First-principles data

With PBEsol+DMFT, we obtain for a neutral O vacancy (1-fold site) in NiRe2O8 in P-3m1 (33-atom cell) a largest lasting moment of a d shell in the paramagnet of 1.812 μB and a largest instantaneous moment of a d shell of 1.878 μB.

With PBEsol+DMFT, we obtain for Ni4ZrP2 in P4_2/mnm, #136 a largest lasting moment of a d shell in the paramagnet of 0.071 μB and a largest instantaneous moment of a d shell of 0.995 μB.

Calculations on the (110) surface of CoPtCu2 in P4mm (3.8 Å film) with PBEsol+DMFT yield a largest lasting moment of a d shell in the paramagnet of 1.702 μB and a largest instantaneous moment of a d shell of 1.903 μB.

With PBEsol+DMFT, we obtain for a Cu7Ni3(010) slab in C2/m, #12 (3.5 Å thick film) a largest lasting moment of a d shell in the paramagnet of 0.492 μB, a largest instantaneous moment of a d shell of 0.987 μB and a mass enhancement of the quasiparticles of 2.370.